DFT results

| Formula | Symmetry | Case | Method | Remark | Result |
|---|---|---|---|---|---|
| Ti2GaAl | Cmmm | - | DFT (PBE) | - | N(E) within ~0.4 eV of EF 0.826 states/eV per atom |
| MgGaAlO4 | Imma | neutral Al-on-Mg antisite defect, 28-atom cell, from the pure elements | LAK | doubtful: it includes the strain energy of another functional's geometry | defect formation energy 2.7 eV |